Simulation summary

trigonal Sn3VS7Te (No. 156); r2SCAN+D3(BJ) (remark: without LO-TO splitting); top optical phonon: 369 cm-1
monoclinic TiRhAg (No. 15); DFT-HSE06 (remark: without LO-TO splitting); top optical phonon: 253 cm-1
monoclinic Y2C3N6 (No. 12), (001) biaxial strain, ε = -4.5%; PET-OMAD-S (machine-learned potential) (remark: without LO-TO splitting); top optical phonon: 2121 cm-1
monoclinic In2Al2N3Sb (No. 6), biaxially strained by +3% in the (100) plane, cell otherwise fixed; DFT-r2SCAN (remark: without LO-TO splitting); top optical phonon: 679 cm-1
hexagonal Hf2SiB6 (No. 191); DFT-PBEsol (remark: without LO-TO splitting); top optical phonon: 895 cm-1
orthorhombic B2NP (No. 31); PET-OMat-S (machine-learned potential) (remark: without LO-TO splitting); top optical phonon: 985 cm-1
monoclinic KTiO3 (No. 12); HSEsol+SOC (remark: without LO-TO splitting); top optical phonon: 1008 cm-1
B20 RuGe (P213), -3% uniaxial strain along [001]; WC (remark: without LO-TO splitting); top optical phonon: 307 cm-1
orthorhombic Hf2PdSi2 (No. 71); vdW-DF2 (remark: without LO-TO splitting); top optical phonon: 423 cm-1
Pt3S (Cmcm); DFT-r2SCAN (remark: without LO-TO splitting); top optical phonon: 376 cm-1
tetragonal BeHgS2 (No. 122); MACE-MPA-0 (machine-learned potential) (remark: without LO-TO splitting); top optical phonon: 458 cm-1
monoclinic Mg2Hf2AsP3 (No. 6), under 1.5 GPa; MACE-MPA-0 (machine-learned potential) (remark: without LO-TO splitting); top optical phonon: 311 cm-1